SrAg5Zn2 (Immm) / r²SCAN / reflectance (450 nm): 78 % / reflectance (550 nm): 84 % / reflectance (633 nm): 85 % / reflectance (650 nm): 85 %
Hf2ZrBi (P21/m) / r²SCAN / reflectance (450 nm): 45 % / reflectance (550 nm): 46 % / reflectance (633 nm): 49 % / reflectance (650 nm): 50 %
Sr2NiCuSb2 (P-6m2) / r²SCAN+rVV10 / reflectance (450 nm): 36 % / reflectance (550 nm): 34 % / reflectance (633 nm): 34 % / reflectance (650 nm): 35 %
Y2ScZnO (P4/mmm) / r²SCAN / reflectance (450 nm): 51 % / reflectance (550 nm): 55 % / reflectance (633 nm): 54 % / reflectance (650 nm): 53 %
LaMg2P2 (P-3m1) / r²SCAN / reflectance (450 nm): 31 % / reflectance (550 nm): 23 % / reflectance (633 nm): 20 % / reflectance (650 nm): 19 %
MoCoB3 (Cmcm) / r²SCAN / reflectance (450 nm): 54 % / reflectance (550 nm): 59 % / reflectance (633 nm): 59 % / reflectance (650 nm): 59 %
FeSi-type CoSi / r²SCAN / reflectance (450 nm): 42 % / reflectance (550 nm): 45 % / reflectance (633 nm): 42 % / reflectance (650 nm): 43 %
FeCuAl2 (Fm-3m) / r²SCAN / reflectance (450 nm): 47 % / reflectance (550 nm): 59 % / reflectance (633 nm): 62 % / reflectance (650 nm): 61 %
BaIrZn3 (P4/nmm) / r²SCAN / reflectance (450 nm): 37 % / reflectance (550 nm): 30 % / reflectance (633 nm): 24 % / reflectance (650 nm): 21 %
FePd2Ag (R3m) / r²SCAN / reflectance (450 nm): 53 % / reflectance (550 nm): 57 % / reflectance (633 nm): 60 % / reflectance (650 nm): 61 %
Y5CS5 (C2/m) / r²SCAN / reflectance (450 nm): 18 % / reflectance (550 nm): 22 % / reflectance (633 nm): 21 % / reflectance (650 nm): 20 %
TmPtAl (Pnma) / r²SCAN / reflectance (450 nm): 50 % / reflectance (550 nm): 50 % / reflectance (633 nm): 56 % / reflectance (650 nm): 56 %